{"formula": "zincite (zinc oxide)", "case": "Al_Zn defect, 1E20 defects/cc, defect charge +1, free-carrier scattering off", "xc": "r2SCAN + T-matrix and Boltzmann transport", "remark": "this method missed its lab check on dopants that give free carriers; the defect's scattering is probably a little low", "phonon thermal conductivity normal to the c-axis at room temperature [W/m-K]": 38.5, "c-axis lattice thermal conductivity κ_L at room temperature [W/m-K]": 42.4}
{"formula": "reaction HI* + Cl* → HCl* + I* on W(110)", "xc": "RPBE//rev-vdW-DF2", "E_act vs. separately adsorbed reactants [eV]": 0.24}